Calculated properties

We ran r²SCAN-D4//ωB97X-D3(BJ) on the gas-phase dissociative ionization e⁻ + WCl5(OSiMe3) → WCl5⁺ + OSiMe3 + 2 e⁻ (remark: not checked against measurements) and found that its thermochemical threshold Eth(0 K) is 12.01 eV.
We ran CCSD(T)//ωB97X-D3(BJ) on the gas-phase protolysis Si(CH3)2(N(CH3)2)(OH) + H2O → Si(CH3)(N(CH3)2)(OH)2 + CH4 and found that its ΔHr(T = 298 K) is -117.1 kJ mol⁻¹.
When Ni segregated at the Σ3 (111)[1-10] symmetric tilt grain boundary in fcc Al (solute concentration at the boundary of 1 atom/0.83 nm²) is calculated with RPBE (remark: the same calculation in r2SCAN missed its lab check; may depend on the cell's size), the lowest segregation energy, referenced to a substitutional site in bulk Al (negative values favour segregation) is 0.00 eV.
When Ge on Al's site next to Zn on Al's site in α-Al2O3 [R-3c] (charge -1, spin 1/2, about C3 symmetry, nucleus: O with 2 Al at 1.83 Å, 1 Ge at 1.99 Å and 1 Zn at 2.22 Å, 1.99 Å from the atom with the most spin, mean of 3 alike) is calculated with r²SCAN on HSE06 geometries (remark: this charge is never the stable one; in a test radical the isotropic part was over 25% off the all-electron value), the isotropic hyperfine interaction with the oxygen-17 nucleus is -58.1 MHz and the uniaxial hyperfine constant b of the oxygen-17 nucleus (A∥ = a + 2b) is -9.62 MHz.
When a loss peak (mostly the O-H stretch of OH bonded to three La) in the infrared difference spectrum (after less before, reacting groups only, field normal to the surface, 20 cm-1 line width) of the step O-H* + SiMe3(NMe2) → O-SiMe3* + HNMe2 on hydroxylated h-La2O3(0001) slab carrying 10.0 OH groups per nm² (cell area 1.2 nm²) is calculated with r²SCAN+rVV10 (remark: such values missed their lab check in r2SCAN+rVV10; one of several forms of this termination; the product may have lower forms), the band position (harmonic approximation) is 3816 cm⁻¹.
When gaseous Si(OMe)3(Me-amd) (name: (N,N'-dimethylacetamidinato)trimethoxysilane) is calculated with ωB97M-V//ωB97X-D3(BJ) (remark: the ion is at best metastable), the root-mean-square radius of the excess electron's orbital at the optimized anion geometry is 1.9 Å.
When the reaction cyclo[CH(SiCl)CHCHCHCH]* → (Cp)* + SiCl* on Mo/Si-terminated tetragonal MoSi2(110) is calculated with rev-vdW-DF2 (remark: not checked against measurements), the ΔE_rxn (species adsorbed separately) is 0.27 eV.
We ran RPBE//r²SCAN+rVV10 on nitrogen-modified NiSi(010) (initially bare, 7.1 adsorbed N/nm², Pnma indexing with b as the smallest lattice constant) (1.13 nm² surface cell) (remark: a rebuilt layer, which a real surface needn't reach; the starting surface has a lower form) and found that its surface work function is 4.56 eV and its change in work function from the unmodified surface is 0.01 eV.